Computed values

HSE06 run on ordered Zn0.75Cd0.25S0.25Se0.5Te0.25 (space group #8) finished: average distance from Zn to its 4 nearest neighbors = 2.510 Å, average distance from Cd to its 4 nearest neighbors = 2.625 Å
PBEsol run on Fe2AgAl3 (space group P4/mmm) finished: atomic volume = 12.9 Å^3/atom
r²SCAN run on ordered Cs0.5Na0.5NbO3 (space group #6) (remark: doubtful) finished: electron effective mass m* = 0.55 m_e
PBEsol run on NaRbK2OI2 (space group I4mm) (remark: doubtful) finished: mean electronic dielectric constant ε∞ = 3.155, mean long-wavelength refractive index = 1.776
LDA run on V3In (space group #123) finished: average DOS within approximately ±0.4 eV of the Fermi level = 0.775 states/eV per atom
LDA run on SbSeBr (space group #156) finished: calculated band gap Eg = 0.78 eV; vs measured: SbSeBr (Pnma): band gap 1.92 eV (single crystal, photoconductivity spectrum)
DD-RSH-CAM run on TlInSeCl6 (space group #82), -0.8% uniaxial strain along [001] finished: calculated band gap Eg = 3.51 eV
SevenNet-l3i5 (machine-learned potential) run on Ba2As2O7 (space group #74) finished: bulk modulus B = 123 GPa